Computed values

ordered Mg0.5Zn0.5Te0.125Se0.875 (Pm) was studied in PBEsol (remark: doubtful: it includes the strain energy of another functional's geometry), where its excess enthalpy over a mechanical mixture of P3m1 MgZnSe2 and P3m1 MgZnTe2 equals 22.50 meV per atom.